Simulation summary

PBEsol on HSE06 geometries run on m-hafnium dioxide, (C_{O}–C_{O}) defect complex, charge -1, spin 1/2, on the O site with 4 Hf at a mean 2.20 Å and the O site with 3 Hf at a mean 2.08 Å, about C1 symmetry, nucleus: Hf with 6 O at 2.02 to 2.51 Å and 1 C at 2.23 Å, 2.23 Å from the atom with the most spin (remark: hardly checked against measurements for such a metal; the orbital term is left out, and may be large; the isotropic part lacks core polarization) finished: isotropic ¹⁷⁷Hf hyperfine coupling a = -19.6 MHz, axial ¹⁷⁷Hf hyperfine coupling b (A∥ = a + 2b) = 2.86 MHz